Calculated properties

Crystal; Case; Theory; Remark; Energy of the transition state relative to the neutral site alone and HF in the gas [eV]
oxygen vacancy near the a-HfO2/a-SiO2 interface (model 2); 1.2 Å into the amorphous SiO2 from interface 1, total charge 0, reaction: Si-Si + HF → Si-F + H-Si; HISS; "one path at one site in one model; an end point may not be fully relaxed; may include a change elsewhere in the stack; not checked against measurements"; 1.54